First-principles data

Crystal, Space group, System, Functional, Remark, Result
orthorhombic Au₃SnBiSb, Cmcm, -, DFT-PBEsol, -, DOS within ~0.4 eV of E_F 0.451 states/eV per atom; VRH shear modulus G 19.22 GPa; aggregate Young's modulus Y (VRH) 53.70 GPa; highest Γ-point phonon frequency of the simulation cell 136.3 cm^-1; Poisson's ratio (Hill) 0.397; longitudinal sound velocity v_l (polycrystalline) 3.030 km s⁻¹
trigonal Hf₃V₃C₂N₄, P3m1, -, r2SCAN+SOC, -, DOS within ~0.4 eV of E_F 0.537 states/eV per atom
Nb3V3Al2, I4mm, -, r2SCAN+rVV10, -, DOS within ~0.4 eV of E_F 0.745 states/eV per atom; mixing energy relative to V₃Al and Nb₃Al in the P4/mmm structure 50.99 meV atom⁻¹
hexagonal MgAlB₄, P6/mmm, 1:1 superlattice, DFT-PBEsol, -, "DOS within ~0.4 eV of E_F 0.117 states/eV per atom; Drude plasma energy ħω_p averaged over directions 6.290 eV; Drude ħω_p (ab-plane component) 6.588 eV; Drude plasma energy ħω_p along the c axis 5.648 eV; bulk resistivity × MFP, directional mean 14.31 10⁻¹⁶ Ω m²; product of resistivity and electron mean free path in the ab plane 13.38 10⁻¹⁶ Ω m²"
bcc Ta, -, -, LDA+SOC, -, DOS within ~0.4 eV of E_F 1.406 states/eV per atom
Ti6Ga2BC, Fm-3m, -, DFT-PBEsol, -, DOS within ~0.4 eV of E_F 0.623 states/eV per atom; VRH shear modulus G 104.5 GPa; aggregate Young's modulus Y (VRH) 255.1 GPa; highest Γ-point phonon frequency of the simulation cell 730.6 cm^-1; mixing energy relative to Ti₃GaC and Ti₃GaB in the Pm3̄m structure -3.474 meV atom⁻¹; Poisson's ratio (Hill) 0.220
rhombohedral Ge₉C₅, R3m, -, DFT (r2SCAN), -, DOS within ~0.4 eV of E_F 0.173 states/eV per atom
tetragonal Lu₂ZnIn, I4/mmm, -, DFT-PBEsol, -, DOS within ~0.4 eV of E_F 0.625 states/eV per atom; highest Γ-point phonon frequency of the simulation cell 165.2 cm^-1
Zr2PSe2, C2/m, -, HSE12s, -, DOS within ~0.4 eV of E_F 0.262 states/eV per atom
orthorhombic Ni₃O₄, Cmmm, -, hybrid DFT (HSE06), not the ground state; doubtful: it relaxed to a cell whose proportions differ from the given one's by over 8%, DOS within ~0.4 eV of E_F 0.384 states/eV per atom
hexagonal TaPbSe₂, P6̄m2, -, DFT (LDA), -, DOS within ~0.4 eV of E_F 0.426 states/eV per atom
tetragonal CoNi₂MgC, P4/mmm, -, DFT (r2SCAN), "doubtful: the cells may be in different spin or electronic states, so their differences needn't come from the stated change", DOS within ~0.4 eV of E_F 0.602 states/eV per atom; mixing energy relative to Co₃MgC and Ni₃MgC in the Pm3̄m structure 0.149 meV atom⁻¹
rhombohedral Cu₃Sn₂Pb, R32, lattice fixed to that of Ir₃Sn₂Pb, DFT (LDA), doubtful, DOS within ~0.4 eV of E_F 0.350 states/eV per atom
Ni8AgAu, P2/m, -, PBEsol+SOC, -, DOS within ~0.4 eV of E_F 1.431 states/eV per atom; max. atomic spin moment m_s 0.667 μ_B; maximum absolute m_orb over all atomic sites 0.056 μ_B
orthorhombic Ti₃Zn₂Cd, Cmmm, -, optPBE-vdW, -, DOS within ~0.4 eV of E_F 0.984 states/eV per atom; spin polarisation near the Fermi level -11.51 %; max. atomic spin moment m_s 0.529 μ_B
cubic RuNi₃Si₈, Pm3̄m, +1.6% (001) biaxial strain, MS-B86bl, -, DOS within ~0.4 eV of E_F 0.231 states/eV per atom